According to HSE06-D3(BJ)//r²SCAN+rVV10, the reaction F* + MoOCl4 → MoOFCl4* (bound by one of its O in the place of that F) on amorphous Al2O3 with a surface F density of 7.2 nm⁻² (1.11 nm² cell) (remark: r2SCAN+rVV10 missed its lab check on barriers; includes a rearrangement of the surface; one patch of a glass that a learned potential made; the slab has a lower form) has an activation barrier (from the adsorbed state) of 1.22 eV. At the PBEsol on rescaled r²SCAN geometries level, a free-standing 2.28 nm thick (110) film of Cu (space group Fm-3m) (18 atomic layers) (remark: this method missed its lab check on elements' work functions) shows a work function of 4.52 eV. At the DFT-r2SCAN level, N on the O site in monoclinic hafnium oxide (charge +4, at a 3-fold site of O, C1 symmetry, atom: the defect's N, with 2 O and 3 Hf as neighbours) shows an on-site force constant (stiffest axis, with all other atoms held) of 42.3 eV/Å², an on-site force constant (middle axis, with all other atoms held) of 29.3 eV/Å² and an on-site force constant (softest axis, with all other atoms held) of 5.09 eV/Å². At the rev-vdW-DF2 with spin-orbit coupling level, a 3-layer stack of BN in Ab Ca Ac stacking (sites lettered from the bottom, anions in capitals) (remark: not checked against measurements) shows a mean electrostatic potential at layer 2's atoms minus layer 1's (from the bottom) of -106.3 mV and a mean electrostatic potential at layer 3's atoms minus layer 2's (from the bottom) of -29.1 mV. At the DFT-HSE06 level, an O vacancy near the interface of Al2O3 on GaN(0001) (0.8 Å into the amorphous Al2O3 from interface 1, the Ga face, (0001), of GaN against Al2O3, total charge 0, reaction: the O vacancy + H2 → 2 H on its cations) (remark: one path at one site in one model; not checked against measurements) shows an energy of the initial state relative to the neutral site alone and H2 in the gas of 0.82 eV, an energy of the transition state relative to the neutral site alone and H2 in the gas of 2.07 eV and an energy of the final state relative to the neutral site alone and H2 in the gas of -0.09 eV. According to r²SCAN+rVV10, In-doped wurtzite AlN with In on 16.7% of cation sites ((0001) film at -1% biaxial strain, one quasi-random Al40In8N48 cell, single domain) (remark: not checked against measurements) has a piezoelectric constant e33 of 1.21 C/m², a piezoelectric constant e31 of -0.66 C/m², a piezoelectric constant e15 of -0.42 C/m² and a piezoelectric constant e31,f of a clamped film of -1.00 C/m². According to r²SCAN+rVV10, the reaction O(surface) + Br2(g) → 2 Br(surface) + 1/2 O2(g) on initially bare wurtzite ZnO(10-10) after substituting 2 Br for each of 4.5 O per nm² (1.34 nm² cell) (remark: not checked against measurements; a rebuilt layer, which a real surface needn't reach) has a mean reaction energy (from zero up to this coverage) of -1.10 eV. According to r²SCAN+rVV10, magnesium- and hafnium-codoped wurtzite GaN, with 8.33% and 8.33% of cation sites occupied, respectively ((0001) film at -2% biaxial strain, one quasi-random Ga40Mg4Hf4N48 cell, single domain) (remark: not checked against measurements) has a piezoelectric constant e33 of 0.88 C/m², a piezoelectric constant e31 of -0.65 C/m², a piezoelectric constant e15 of -0.42 C/m² and a piezoelectric constant e31,f of a clamped film of -0.93 C/m². According to r²SCAN with spin–orbit coupling + Boltzmann transport with a constant relaxation time, Lu3Ir2Ge3 (space group Cmcm) (r2SCAN structure, axes a < b < c) (remark: the same calculation in r2SCAN missed its lab check on Hall coefficients for a constant mean free path; the mean Hall coefficient's sign depends on the scattering that is assumed; so anisotropic that a polycrystal's value can lie far from the mean) has an ordinary weak-field Hall coefficient at 295 K (negative if electron-like) (field along a) of -4.38 ×10⁻¹⁰ m³/C, an ordinary weak-field Hall coefficient at 295 K (negative if electron-like) (field along b) of 4.22 ×10⁻¹⁰ m³/C, an ordinary weak-field Hall coefficient at 295 K (negative if electron-like) (field along c) of 7.17 ×10⁻¹⁰ m³/C and an ordinary weak-field Hall coefficient at 295 K (negative if electron-like) (averaged over directions) of 2.34 ×10⁻¹⁰ m³/C. At the transition-state theory on CCSD(T)//PBE0-D3(BJ) level, the gas-phase reaction SnCl3(NHEt) → SnHCl3 + HN=CHMe (remark: not checked against measurements) shows a log10 of the high-pressure rate constant in s⁻¹ (200 °C) of -12.8, a log10 of the high-pressure rate constant in s⁻¹ (300 °C) of -8.2 and a log10 of the high-pressure rate constant in s⁻¹ (400 °C) of -5.0. According to DFT-HSE06, Ir on the Mo site in 2H-molybdenum disulfide (with the pure elements as reservoirs) (remark: a hybrid suits this metal reservoir poorly; not checked against measurements) has a formation energy with Fermi level in mid gap of 4.20 eV, a most stable charge with Fermi level in mid gap of 0.00 e, a formation energy with Fermi level at valence band top (charge +1) of 3.73 eV, a formation energy with Fermi level at valence band top (charge 0) of 4.20 eV and a formation energy with Fermi level at valence band top (charge -1) of 5.02 eV. According to B2GP-PLYP-D3(BJ)//ωB97X-D3(BJ), the gas-phase dissociative ionization e⁻ + SnMe(CF3) → Sn(CF3)⁺ + CH3 + 2 e⁻ (remark: not checked against measurements) has a thermochemical threshold energy at 0 K of 10.06 eV.